DFT results

Formula; Space group; Case; Theory; NQCC of ¹¹⁵In [MHz]; ∫(ρ↑ − ρ↓) dV over the atom's Voronoi cell [electrons]
IGZO (InGaZnO4); P2/m; Ga vacancy neighboring substitutional Al on the Ga site, Ga and Zn ordered in rows, charge -2, spin 1/2, about Cs symmetry, nucleus: In with 6 O at 2.16 to 2.24 Å, 3.08 Å from the atom with the most spin; DD-PBE0 on HSE06 geometries; 197; -0.002